Computed values

## CaF2 (#225), interstitial H, charge +1, D2h symmetry
RPBE at r2SCAN's lattice results
interatomic distance d_H–F from the defect H, averaged over 2 adjacent F atoms: 1.131 Å
H···F distance from the defect H atom to the nearest acceptor it points toward: 1.132 Å